First-principles data

TiNbSi4 (space group P21/m)
functional: WC
remark: doubtful: it includes the strain energy of another functional's geometry
E_form: -0.55 eV atom⁻¹

Ca4HfO6 (calcium hafnium oxide) (space group R-3c, no. 167)
functional: PBE
E_form: -3.03 eV atom⁻¹

BiNbSe4 (bismuth niobium selenide) (space group Cmmm, no. 65)
functional: r2SCAN
E_form: -0.44 eV atom⁻¹

Li6CSe (space group P-6m2, no. 187)
functional: PBEsol
E_form: -0.22 eV atom⁻¹

cubic perovskite lead metastannate
functional: LAK
remark: doubtful: it includes the strain energy of another functional's geometry
E_form: -1.73 eV atom⁻¹

Ag9Au5 (space group P3m1)
functional: PBE
remark: doubtful: it includes the strain energy of another functional's geometry
E_form: 0.01 eV atom⁻¹

K2Au2Zr2PN3 (space group Fmm2, no. 42)
functional: PET-OMAD-S (machine-learned potential)
E_form: -0.55 eV atom⁻¹

Mo4S7Se (space group R3m, no. 160)
functional: SevenNet-l3i5 (machine-learned potential)
E_form: -0.64 eV atom⁻¹

Hf3GeO8 (space group P2/m)
functional: PBEsol
E_form: -3.13 eV atom⁻¹

Pt4S7Te (space group R3m, no. 160)
functional: MACE-MPA-0 (machine-learned potential)
E_form: -0.34 eV atom⁻¹

In2AlP2Sb (space group I4mm, no. 107)
functional: PBE
E_form: -0.01 eV atom⁻¹

In2AlGaAs4 (indium aluminum gallium arsenide) (space group Pm, no. 6)
functional: PET-OMat-S (machine-learned potential)
E_form: -0.30 eV atom⁻¹

AgCu3O2 (silver copper oxide) (space group R-3m, no. 166)
functional: AM05
E_form: -0.26 eV atom⁻¹

InAlGa2As2P2 (space group Pm, no. 6)
functional: PBE+D3(BJ)+SOC
remark: doubtful: it includes the strain energy of another functional's geometry
E_form: -0.31 eV atom⁻¹

ZrTiN2 (zirconium titanium nitride) (space group P4/mmm, no. 123)
functional: PBEsol
remark: doubtful: it includes the strain energy of another functional's geometry
E_form: -1.95 eV atom⁻¹

Hf2P2S (space group P-3m1, no. 164)
functional: PBE
E_form: -0.82 eV atom⁻¹

Pd2Ge (palladium germanide) (space group P6_3/mmc, no. 194)
functional: PBE
E_form: -0.39 eV atom⁻¹

ZrPtSi (space group P4222)
functional: LDA
remark: doubtful: it includes the strain energy of another functional's geometry
E_form: -0.57 eV atom⁻¹

MgSn5O6 (space group Cm)
functional: PBE+D3(BJ)
E_form: -1.52 eV atom⁻¹

PtRuNi2Si4 (platinum ruthenium nickel silicide) (space group Pm, no. 6)
functional: PBEsol
E_form: -0.64 eV atom⁻¹

RuPt2Ni3Si3 (ruthenium platinum nickel silicide) (space group Amm2, no. 38)
functional: PBEsol
E_form: -0.63 eV atom⁻¹

NaSr2SiI (space group P4mm, no. 99)
functional: r2SCAN
E_form: -0.70 eV atom⁻¹

CdZnSe2 (space group R3m)
functional: PBEsol
E_form: -0.59 eV atom⁻¹

1T-manganese ditelluride
functional: r2SCAN
remark: doubtful: it includes the strain energy of another functional's geometry
E_form: -0.40 eV atom⁻¹
lab value: MnTe2 (cubic, Pa-3): formation enthalpy = -123.4 kJ/mol (298 K)